DFT results

Q: What does PBEsol (partly with r2SCAN force constants) + T-matrix and Boltzmann transport give for the point defect Co_Si in 3C-CSi (defect charge +1, concentration 1e20 cm⁻³, carrier-phonon scattering not included) (remark: the same calculation in r2SCAN missed its lab check on dopants that give free carriers; may not be converged in the phonon mesh; from a small supercell, whose images affect the defect strongly)?
A: The κ_L (300 K, defect mass perturbation only) is 292 W/m·K.